Ca–Co pair (neutral atoms, isolated), lowest state found, impact parameter b = 0, vs. Ecm by scalar-relativistic r2SCAN (remark: not checked against measurements) => distance of closest approach (at 300 eV) 0.693 Å, distance of closest approach (at 1000 eV) 0.503 Å, distance of closest approach (at 3000 eV) 0.336 Å
molybdenite (molybdenum(IV) sulfide) in P6_3/mmc, hexagonal, zirconium substituting for molybdenum, chemical potentials referenced to the elemental phases by r2SCAN+rVV10 with HSE06 band edges (remark: not checked against measurements) => formation energy with Fermi level in mid gap -1.17 eV, most stable charge with Fermi level in mid gap -1 e
PO + F⁺ dissociation channel of isolated POF⁺ by ωB97M-V//ωB97X-D3(BJ) (remark: not checked against measurements) => dissociation energy at 0 K 11.18 eV
gaseous HfHCl2⁻, singlet, anion of: dichlorohydridohafnium by PBE0-D3(BJ)//ωB97X-D3(BJ) => electronic energy of the triplet relative to the singlet 0.13 eV
amorphous InGaZnO4 of low density (4.75 g/cm³), In atom (with a share of the trapped electrons; neighbours O at 2.15, 2.22 and 2.36 Å; nearest metal Zn at 2.72 Å; 3.9 Å from the defect) at interstitial H (charge -1; as a hydroxyl; nearest metals Zn at 2.5 Å, Zn at 2.5 Å, Zn at 3.2 Å, Ga at 3.6 Å and In at 3.6 Å) by r2SCAN ΔSCF (remark: not checked against measurements; a learned potential made the glass; metals trap two of the electrons, and in HSE06 such forms are almost never as stable as charge +1; without the cell's charged background, about 0.2 eV higher per unit of positive charge) => core-level In 3d binding-energy shift (relative to its element's mean in the defect-free film) -0.61 eV
amorphous InGaZnO_x (In/Ga/Zn molar ratio 1/3/6), Zn atom (bonded to 4 O; 3.68 Å from the defect) at an O vacancy holding one H (charge -1; as H on metal; the missing O was bonded to 1 Ga and 3 Zn; nearest metals Ga at 1.8 Å, Zn at 1.9 Å, Zn at 2.2 Å, Zn at 2.6 Å and Zn at 3.3 Å) by HSE06 on r2SCAN geometries (remark: such values missed their lab check; a learned potential made the glass; metals trap two of the electrons, and in HSE06 such forms are almost never as stable as charge +1; the sign means little, as η is near 1) => quadrupole coupling C_Q of ⁶⁷Zn -18.9 MHz
isolated Re atom on suspended single-layer h-BN containing a hexavacancy whose 6 edge atoms are each passivated by one H, at the saddle point for penetration through the sheet by r2SCAN+rVV10 (remark: the path didn't fully converge) => distance from the sheet's mid-plane 1.00 Å, Bader charge of Re 0.32 e, Hirshfeld moment of Re 4.33 μB, net spin moment 5 μB, shortest Re-H distance 1.77 Å, shortest Re-B distance 2.17 Å
gaseous InClBr2, name: dibromochloroindium by ωB97X-D3(BJ) => In-Cl distance 2.290 Å, In-Br distance (center to ligand) 2.414 Å, Br-In-Br angle 121 degrees, Br-In-Cl angle 119 degrees
free-standing h-BN monolayer with an I adatom by r2SCAN+rVV10 (remark: not checked against measurements) => formation energy when neutral (from solid I) 1.06 eV
4H-silicon carbide, hydrogen–scandium defect pair (H_i–Sc_Si), 4H polytype, charge -2, Cs symmetry, local vibrational mode: the highest of 3, mainly a stretch of Sc-H by PBEsol at r2SCAN's lattice => harmonic wavenumber (96-site cell, one k-point) 1634 cm-1
amorphous SiO2 with 4.1 OH per nm², S atom (in a molecule with no bond to the surface; bonded to H and C; accepting 2 H bonds from O) of intact adsorbed BuSH, coverage 0.69 per nm² by r2SCAN on r2SCAN+rVV10 geometries (remark: one small patch, and a learned potential made the glass; the surface is metastable, as it has a lower form) => Bader charge of S (ground state) -0.04 e, Bader charge of S (with the core hole, counting its charge) -0.05 e, adsorbate's gain of Bader electrons with the core hole (which overstates the charge transfer) 0.11
zinc-blende gallium(III) arsenide, fluorine substituting for arsenic, charge +1, spin 1/2, about Cs symmetry, nucleus: As with 4 Ga at 2.45 to 2.48 Å, 2.48 Å from the atom with the most spin by HSE (remark: this charge is never the stable one) => quadrupole coupling eQVzz/h of ⁷⁵As 17.6 MHz, field-gradient asymmetry η 0.60, net spin on the atom (in its Voronoi cell) 0.040 electrons, net s spin on the atom (in its PAW sphere) 0.003 electrons, net p spin on the atom (in its PAW sphere) 0.014 electrons, net d spin on the atom (in its PAW sphere) 0.002 electrons
CH3CCH2(ads) → CH2CCH2(ads) + H(ads) on ε-TaN(10-11) (N termination) by RPBE//rev-vdW-DF2 (remark: not checked against measurements) => reaction energy (each species adsorbed separately) -0.78 eV
P-4m2 phase of Si3Ge in which aluminum substitutes for 12.5% of the germanium atoms (1.5×10²¹ dopants per cm³), non-SOC calculation, ordered alloy host at its undoped r2SCAN lattice constants, periodic neutral impurity array by TASK on r2SCAN geometries (remark: the same calculation in HSE06 missed its lab check) => calculated change in the band gap on doping (between the host-like band edges) -0.053 eV
Li2RhGa in F-43m by r²SCAN (remark: not checked against measurements) => Fermi surface area summed over both spins 32.0 Å⁻², mean Fermi velocity 8.72 ×10⁵ m/s, density of states at the Fermi level 0.306 states/(eV atom)
Mo(110) with half a monolayer of O adsorbed at three-fold hollows in a (2×1) pattern, intact adsorbed BF3, at a coverage of 0.89/nm² by r2SCAN on r2SCAN+rVV10 geometries => work function with the adsorbate 5.77 eV
a-Si3N4 slab terminated by NH2 (4.3 nm⁻²) and NH (4.3 nm⁻²), reaction N-H* + Hf(NMe2)4 → N-Hf(NMe2)3* + HNMe2 (Hf(NMe2)4 = tetrakis(dimethylamido)hafnium) at a full inhibitor layer of acetic acid (bound by AcOH + NH2* → C2H3O2* + NH3; 4.3 per nm²), less one molecule per cell,, simulation cell cross-section 1.16 nm² by r2SCAN+rVV10 (remark: one patch of a glass that a learned potential made; the slab has a lower form) => reacting H-N distance at the transition state (shorter of two) 1.26 Å, reacting H-N distance at the transition state (longer of two) 1.38 Å, reacting Hf-N distance at the transition state (shorter of two) 2.16 Å, reacting Hf-N distance at the transition state (longer of two) 2.79 Å
rutile germanium oxide, vacancy-mediated nitrogen diffusion on the oxygen sublattice, path: the lowest for long-range travel, charge +1 by HSE (remark: a rival form or path lies close; not checked against measurements) => lowest principal value of the saddle's elastic dipole less the ground state's orientation average (positive if it expands the crystal) -10.3 eV, middle principal value of the saddle's elastic dipole less the ground state's orientation average (positive if it expands the crystal) 3.4 eV, highest principal value of the saddle's elastic dipole less the ground state's orientation average (positive if it expands the crystal) 10.2 eV
amorphous InGaZnO_x (In/Ga/Zn molar ratio 2/1/1), O atom (bonded to 1 In, 1 Ga and 2 Zn; 3.24 Å from the defect) at an O vacancy (charge +2; the missing O was bonded to 1 In and 2 Ga; nearest metals In at 2.0 Å, Ga at 2.6 Å, Ga at 2.7 Å, Zn at 3.1 Å and Zn at 3.3 Å) by HSE06 on r2SCAN geometries (remark: such values missed their lab check; a learned potential made the glass) => quadrupole coupling C_Q of ¹⁷O 2.75 MHz
reaction Ru(C2H5)Cp(CO)2* → RuCp(CO)2* + C2H5* on Ru(0001) precovered with 7.5 H per nm², cell cross-section 1.59 nm^2 by optB88-vdW//rev-vdW-DF2 (remark: the same calculation in rev-vdW-DF2 missed its lab check on clean surfaces' barriers) => activation barrier from the adsorbed reactant 0.67 eV, energy of the transition state relative to the gas-phase reactant -1.77 eV, energy of the transition state less that on the clean surface, both relative to the gas 0.38 eV
O vacancy with added N near the interface of SiO2 on Si0.5Ge0.5(001) strained to Si, located in Si0.5Ge0.5, interface 1 at a distance of 0.3 Å by r²SCAN (remark: one site in one model; shallow levels aren't counted) => stable charge across the gap of Si0.5Ge0.5 -1 e
bis(1-dimethylamino-2-propoxo)copper adsorbed on bare Cu(111), molecular adsorbate, areal density 0.67 nm⁻² by r2SCAN+rVV10 (remark: this method missed its lab check; partly dissociated, with a bond stretched by over 18%) => adsorption energy (negative if bound) -2.81 eV
gas-phase reaction TaCl4(StBu) → TaCl4 + StBu by PBE0-D3(BJ) (remark: not checked against measurements) => bond dissociation enthalpy at 298 K 260.7 kJ/mol, reaction entropy at 298 K and 1 bar 189 J/(mol K)
silicon in Fd-3m, cubic, (111) cleavage through a layer of substitutional Be on Si sites, Be at the cleaved surface after relaxation, Be areal density 1.95 nm⁻², i.e. 1 per 4 in-plane primitive cells, uncharged cell, interlayer spacing 2.36 Å at the cut by r²SCAN => Bader charge of Be 1.48 e, shortest Be-Si distance 2.143 Å, height of Be above the outermost host atom -0.82 Å
HfNi2Si2 in I4/mmm, r2SCAN structure by LAK => product ρλ of resistivity and mean free path (constant mean free path, along a) 12.1 ×10⁻¹⁶ Ω m², product ρλ of resistivity and mean free path (constant mean free path, along c) 7.21 ×10⁻¹⁶ Ω m², product ρλ of resistivity and mean free path (constant mean free path, from the conductivity's mean over directions) 9.86 ×10⁻¹⁶ Ω m²
reaction Si2H6* + Cl* → SiH3SiH2* + HCl* on Rh(111) precovered with 4.0 Cl per nm², cell cross-section 1.01 nm^2 by RPBE//rev-vdW-DF2 (remark: an adsorbed state may be short-lived; a bond is so stretched that an adsorbate may be little more than its pieces; the path may rise further; only an estimate, as no saddle converged; further bonds break past the saddle; the top lies below the separated reactants or products) => reverse activation barrier from the separately adsorbed products 1.74 eV
amorphous InGaZnO_x (In/Ga/Zn molar ratio 1/3/2), Ga atom (bonded to 4 O; 3.28 Å from the defect) at interstitial H (charge -1; as H on metal; nearest metals Zn at 1.7 Å, Zn at 1.7 Å, Zn at 2.4 Å, Zn at 3.1 Å and In at 3.1 Å) by HSE06 on r2SCAN geometries (remark: such values missed their lab check; a learned potential made the glass; usually not the lowest form at this charge) => quadrupole coupling C_Q of ⁷¹Ga -24.7 MHz
fluorinated monoclinic ZrO2(001), with 7.5 bridging F per nm², recoil ejection of F from the surface, PKA: outermost F with 2 F–Zr bonds to the surface, direction: outward normal, cell: 1.07 nm², temperature: 0 K by RPBE on r2SCAN geometries (remark: not checked against measurements) => frozen-atom removal energy (to take neutral F far away with every atom frozen) 6.52 eV
amorphous InGaZnO_x (In/Ga/Zn molar ratio 2/1/2), Ga atom (with a share of the trapped electrons; neighbours O at 1.91, 1.96 and 1.99 Å; nearest metal Ga at 2.54 Å; 1.62 Å from the defect) at an O vacancy (charge 0; the missing O was bonded to 1 In and 2 Ga; nearest metals Ga at 1.6 Å, Ga at 1.6 Å, In at 2.7 Å, Ga at 3.2 Å and Zn at 3.3 Å) by LAK ΔSCF on r2SCAN geometries (remark: not checked against measurements; a learned potential made the glass) => core-level Ga 2p binding-energy shift (relative to its element's mean in the defect-free film) 0.13 eV
diamond-cubic germanium in Fd-3m, cubic, interstitial cobalt atom, chemical potentials referenced to the elemental phases by r2SCAN with HSE06 band edges (remark: an unsure finite-size correction; a lower state may be missing; not checked against measurements) => formation energy with Fermi level in mid gap 2.15 eV, most stable charge with Fermi level in mid gap 1 e
zinc telluride in F-43m, cubic, (110) antiphase boundary, periodic faults 32 Å apart, after lateral sliding from ideal registry, at +3% strain along the plane normal, accounting for work done against the constant tensile load by r²SCAN (remark: not checked against measurements) => calculated band gap without the fault 1.571 eV
NiAl(110) with 1.1 Cl per nm² on its terrace, etch step *Al + *Cl → AlCl(g) (the Al is an adatom, and takes Cl from the terrace), 0.92 nm² cell by rev-vdW-DF2//r2SCAN+rVV10 (remark: not checked against measurements; a higher saddle may lie on the way) => activation barrier 0.02 eV, reverse barrier (from the adsorbed products) 1.16 eV, overall barrier (largest rise from any state to a later one, desorption included) 2.31 eV